DFT results

crystal	case	theory	nearest-neighbour distance from the molecule's Cl to surface Ru [Å]	nearest-neighbour distance from the molecule's O to surface Ru [Å]	nearest-neighbour distance from the molecule's Mo to surface Ru [Å]	height of the precursor Mo atom above the topmost heavy atom of the undisturbed layer [Å]	net QTAIM (Bader) charge of the adsorbed species [e]
bare Ru(0001)	MoO2Cl2 adsorbed on a full inhibitor layer of (dimethylamino)trimethylsilane (bound by SiMe3(NMe2) → SiC5H14N* + ½ H2; 1.9 per nm²), less one molecule per cell,, 1.57 nm² cell	r²SCAN+rVV10	2.42	2.04	2.44	-2.3	-1.00